- Al3Zr in Pm-3m, 0.2 at.% excess Zr: r2SCAN + transition-state theory with r2SCAN vibrations (remark: this method missed its lab check on diffusion in compounds; a lower path may exist) diffusion activation energy Q of Zr for net transport, not tracer diffusion, at 300 °C 1.44 eV, log₁₀ of the Zr diffusivity for net mass transport (not the tracer diffusivity) in cm²/s at 100 °C -25.0, log₁₀ of the Zr diffusivity for net mass transport (not the tracer diffusivity) in cm²/s at 300 °C -18.2, log₁₀ of the Zr diffusivity for net mass transport (not the tracer diffusivity) in cm²/s at 400 °C -16.3, Arrhenius prefactor of the net-transport (non-tracer) diffusivity of Zr 3e-06 cm²/s, ΔV* for Zr diffusion (net transport, not tracer) 0.74 atomic volumes